| crystal | symmetry | method | mean bond length between the Se site and its 4 nearest neighbours [Å] |
|---|---|---|---|
| monoclinic CdMnSe2 | Pm | r2SCAN meta-GGA | 2.600 |